Simulation summary

| formula | symmetry | functional | heat of formation [eV/atom] |
|---|---|---|---|
| AsOScZn | R-3m, No. 166 | HSE06 | -1.78 |